DFT results

W₃Ta₂CN₄ (Amm2, #38) (uniaxial strain ∥ [001]: +1%) was studied in PET-MAD-S 1.6 (machine-learned potential), where its average volume per atom equals 11 Å³ per atom.

Within PET-OMat-S (machine-learned potential), NbTaO₅ (P2₁/m, #11) (uniaxial strain ∥ [010]: -2.4%) is found to have an average volume per atom of 14 Å³ per atom.